{"compound": "perovskite-type BaTiO3 in which lead replaces 1 of the barium atoms in 8 formula units", "system": "T = 0 K, single domain, constant-strain conditions, stress-free R3m geometry, pseudo-cubic c ≥ b ≥ a", "method": "DFT-PBEsol", "remark": "the same calculation in r2SCAN+rVV10 missed its lab check; seems to include a switch that may be irreversible; the cell is polar, so this may be a frozen ferroelectric's response", "dielectric constant along c between fields of ±1 MV/cm": 319, "P(1 MV/cm) − P(0) along c in the stiffer sense [μC/cm2]": 5.32, "stored energy density at 1 MV/cm along c (stiffer field polarity) [J/cm³]": 2.52, "polarization change ΔP from 0 to 1 MV/cm along the softer of the ±c directions [μC/cm2]": 50.97, "stored energy density at 1 MV/cm along c (softer field polarity) [J/cm³]": 6.16}
{"compound": "perovskite SrTiO3 with 6 Pb for Sr in 8 formula units", "system": "one quasi-random cell, stress-free, space group P4mm, pseudocubic axes a ≤ b ≤ c, single domain at 0 K and fixed strain", "method": "DFT-PBEsol", "remark": "the same calculation in r2SCAN+rVV10 missed its lab check; the cell is polar, so this may be a frozen ferroelectric's response; omits the quantum motion that keeps real SrTiO3 non-polar", "large-signal permittivity along b over ±1 MV/cm": 145, "induced dipole moment per unit volume along b in a 1 MV/cm field [μC/cm2]": 12.76, "stored energy density U under an electric field of 1 MV/cm along b [J/cm³]": 6.19}
{"compound": "Zn-substituted rocksalt CaO (8 Zn_Ca per 16-f.u. cell)", "system": "one quasi-random atomic arrangement, lattice vectors frozen at their stress-free values, symmetry P1, pseudo-cubic axes a, b, c from shortest to longest, one domain at 0 K", "method": "r2SCAN+rVV10 with PBEsol's Born charges and ε∞", "remark": "not checked against measurements", "large-signal permittivity along b over ±1 MV/cm": 21.7, "induced polarization ΔPb at 1 MV/cm (E ∥ b, polarity with the weaker response) [μC/cm2]": 1.79, "volumetric capacitive energy density at 1 MV cm⁻¹ along b, for the field sign giving the smaller induced polarization [J/cm³]": 0.93, "change in polarization on applying 1 MV/cm along the softer of the ±b directions [μC/cm2]": 1.87, "energy-storage density W at E = 1 MV/cm (E ∥ b, softer polarity) [J/cm³]": 0.84}
{"compound": "Sr4Ti3O10:La,Na (RP structure, 1 La_Sr and 1 Na_Sr per 2 f.u.)", "system": "lowest-energy ordering found, stress-free, P1 symmetry, axes from the undistorted Ruddlesden-Popper structure (a ≤ b), single-domain clamped crystal at 0 K", "method": "r2SCAN+rVV10 with PBEsol's Born charges and ε∞", "remark": "this method missed its lab check; the Ruddlesden-Popper cell can't hold tilts that may lower it; the cell is polar, so this may be a frozen ferroelectric's response", "large-signal permittivity along b over ±1 MV/cm": 123, "induced polarization ΔPb at 1 MV/cm (E ∥ b, polarity with the weaker response) [μC/cm2]": 10.23, "volumetric capacitive energy density at 1 MV cm⁻¹ along b, for the field sign giving the smaller induced polarization [J/cm³]": 4.66}
{"compound": "Ruddlesden-Popper Sr5Ti4O13 in which potassium occupies 1 of the Sr sites and tantalum occupies 1 of the Ti sites in each 2-formula-unit cell", "system": "lowest-energy ordering found, stress-free, C2 symmetry, axes from the undistorted Ruddlesden-Popper structure (a ≤ b), single-domain clamped crystal at 0 K", "method": "DFT (LDA)", "remark": "the same calculation in r2SCAN+rVV10 missed its lab check; the cell is polar, so this may be a frozen ferroelectric's response", "large-signal permittivity along b over ±1 MV/cm": 107, "induced dipole moment per unit volume along b in a 1 MV/cm field [μC/cm2]": 9.42, "stored energy density U under an electric field of 1 MV/cm along b [J/cm³]": 4.29}
{"compound": "rutile TiO2", "system": "(101) film clamped to the lattice of SnO2, space group P1, the ideal rutile cell's axes, single domain at 0 K and fixed strain", "method": "r2SCAN+rVV10 with PBEsol's Born charges and ε∞", "remark": "this method missed its lab check; functionals disagree on how polar it is; the cell is polar, so this may be a frozen ferroelectric's response; undoped rutile TiO2 comes out much too soft", "ΔD/(ε0 ΔE) normal to the film between E = ±1 MV/cm": 126, "induced OOP polarization at 1 MV/cm (dielectrically stiffer sense) [μC/cm2]": 10.93, "volumetric energy storage density (ESD) at 1 MV/cm across the film thickness in the stiffer bias polarity [J/cm³]": 5.52}
{"compound": "perovskite BaZrO3 with 2 substitutional Er_Zr and 1 V_O in 8 formula units", "system": "minimum-energy configuration among those tried, full stress relaxation, space group 25, pseudocubic axes a ≤ b ≤ c, no domain walls, at 0 K, fixed strain", "method": "DFT-PBEsol", "remark": "not checked against measurements; the cell is polar, so this may be a frozen ferroelectric's response", "large-signal εr (E ∥ a, ±1 MV/cm)": 50.2, "induced polarization P_ind (1 MV/cm, E ∥ a) [μC/cm2]": 4.36, "energy storage density (ESD) for a field of 1 MV/cm parallel to a [J/cm³]": 2.17}